DFT results

Q: What does LAK on r2SCAN geometries give for a Ga atom (bonded to 4 O; 3.59 Å from the defect) at an O vacancy holding one H (charge +1; as H on metal; the missing O was bonded to 1 In and 3 Zn; nearest metals Zn at 1.9 Å, Zn at 2.0 Å, In at 2.0 Å, Zn at 2.8 Å and Zn at 3.3 Å) in InGaZnO₄ in the amorphous state (remark: such values missed their lab check; a learned potential made the glass; includes a lasting rearrangement of the glass)?
A: The quadrupole coupling C_Q of ⁷¹Ga is 16.4 MHz.